revTPSS gives Al2Sn2Se3S (Fmm2) (remark: doubtful: it includes the strain energy of another functional's geometry) an enthalpy of mixing ΔH_mix from the I4/mcm end members AlSnS2 and AlSnSe2 of -1.367 meV per atom.